First-principles data

With DFT (r2SCAN), we obtain for a neutral Fe vacancy in Rh2FeAl (Fm-3m) (Fe-rich) a formation energy of 0.46 eV.
Calculations on the neutral sulfur vacancy (V_S) in In1 S2 Y1 (R-3m) (at the S-rich extreme) with r2SCAN+rVV10 yield a formation energy of 4.13 eV.
With r2SCAN+rVV10, we obtain for the neutral selenium vacancy (V_Se) in Ac1 Li1 Mo6 S2 Se6 (P1) (at the Se-rich extreme) a formation energy of 3.80 eV.
With r2SCAN+U, we obtain for the neutral silicon vacancy (V_Si) in B1 Ca6 H3 Mn8 Na2 O45 Si15 (P1) (at the Si-rich extreme) a formation energy of 4.84 eV.
With r2SCAN+rVV10, we obtain for a neutral Hg vacancy in MgHgTe2 (R-3m) (Hg-rich) a formation energy of 0.57 eV.
Calculations on a neutral Al vacancy in Lu3AlO6 (R-3) (Al-rich) with DFT (r2SCAN) yield a formation energy of 13.10 eV.
Calculations on the neutral hafnium vacancy (V_Hf) in Hf3 Pt4 (R-3) (at the Hf-rich extreme) with DFT (r2SCAN) yield a formation energy of 3.11 eV.
Calculations on the neutral sulfur vacancy (V_S) in Bi2 Ca6 S9 (C2/c) (at the S-rich extreme) with r2SCAN+rVV10 yield a formation energy of 3.34 eV.
Calculations on the neutral oxygen vacancy (V_O) in ordered Ga0.5Al0.5O (R-3m) (at the O-rich extreme) with DFT (r2SCAN) yield a formation energy of 5.80 eV.
With PBE0, we obtain for a neutral O vacancy in CaMnSiO5 (C2/c) (O-rich) a formation energy of 1.43 eV.
Calculations on the neutral oxygen vacancy (V_O) in Cd3 Na1 O4 (Pm-3m) (at the O-rich extreme) with DFT (r2SCAN) yield a formation energy of 0.20 eV.
With DFT (r2SCAN), we obtain for a neutral S vacancy in MgMo3S4 (P1) (S-rich) a formation energy of 3.50 eV.
Calculations on a neutral N vacancy in Ho3N2 (P-3m1) (N-rich) with r2SCAN+D4 yield a formation energy of 5.10 eV.
Calculations on the neutral zirconium vacancy (V_Zr) in Bi8 Rh7 Zr8 (F-43m) (at the Zr-rich extreme) with DFT (r2SCAN) yield a formation energy of 0.29 eV.
Calculations on a neutral Cd vacancy in HgCd2ZnO4 (P3m1) (Cd-rich) with DFT (r2SCAN) yield a formation energy of 4.85 eV.
With DFT (r2SCAN), we obtain for the neutral oxygen vacancy (V_O) in As1 Ba1 La1 Mg1 O6 (P4_2/mmc) (at the O-rich extreme) a formation energy of 4.37 eV.